Compound & Symmetry & System & Theory & Result \\
\hline
Ta$_2$VMn & P2/m & - & SCAN & computed VBM–CBM gap 0.00 eV \\
GeSn2N4 & Pm & - & DFT (PBE) & mean atomic volume 15.5 A^3/atom \\
ZrMnGa$_2$ & Cmmm & - & PET-OMat-S (machine-learned potential) & bulk modulus 101 GPa \\
InGa2AlO6 & Cm & +2.25% shear strain between [001] and [010] & PBE0@PBE & computed minimum direct band gap 4.641 eV \\